Computed values

monoclinic HfO2 [P21/c], P on Hf's site, net spin 1 μB at charge 0 and 0 μB at charge -1 / hybrid DFT (HSE06) (remark: one charge is never the lowest (negative U); such energies were too low in their lab check) / vertical emission energy for radiative capture of an electron by the defect in charge state 0: 1.69 eV / optical ionization energy (vertical) for electron detrapping from charge -1: 4.30 eV